RPBE on rescaled r2SCAN geometries run on Ni3Al [Pm-3m], O trapped at a vacancy of Al, O next to 4 Ni and 1 Al, including the vacancy's formation, O taken from H2O with release of H2, removed Al referred to the pure element (remark: not checked against measurements; run without spin, though r2SCAN would give the crystal moments) finished: solution energy without ZPE correction = 4.87 eV, solution energy including r2SCAN zero-point energy = 4.67 eV
r2SCAN+rVV10 run on glassy phosphosilicate network of composition Si32P4O74 with 0.125 P atoms per Si, one H2 molecule, guest in the most stable position of one cell, its centre 3.02 Å from the nearest atom of the empty glass, nearest guest–host pair H–O at 2.79 Å (remark: not checked against measurements; the glass is a bond-switching model) finished: dissolution energy (referenced to the free gas, negative if favorable) = -0.14 eV, change in zero-point energy on dissolution = 0.05 eV